clean GaAs(110) slab, Cl atom (bonded to Ga of the surface) of reacted Si2Cl6 (split into Cl5Si2 (on As) and Cl (on Ga)), 0.74 nm⁻² coverage by r²SCAN+rVV10 (remark: other products may be lower) => chlorine–gallium bond distance to the surface 2.20 angstrom, height z (z = 0 at the top heavy atom of the adsorbate-free surface) 1.6 angstrom